At the r2SCAN ΔSCF on r2SCAN+rVV10 geometries level, a Cl atom (in Cl5Si2; bonded to Si, and to Hf of the surface) of the adsorbed product of the step O-H* + Si2Cl6 → O-Si(SiCl3)Cl2* + HCl (SiCl3 = trichlorosilyl) on hydroxyl-covered monoclinic HfO2(001) with a bridging OH density of 7.6 × 10¹⁴ cm⁻² (at a coverage of 0.95/nm²) (remark: not checked against measurements; the product may have lower forms) shows a Cl 2p3/2 binding energy shift relative to Cl bonded to Si in gas-phase Si2Cl6 of -1.80 eV, an initial-state component of the Cl 2p3/2 binding energy shift with respect to Cl bound to Si in gaseous Si2Cl6 of -0.48 eV and a final-state contribution to the Cl 2p3/2 core-level shift relative to Cl bonded to Si in gas-phase Si2Cl6 of -1.32 eV.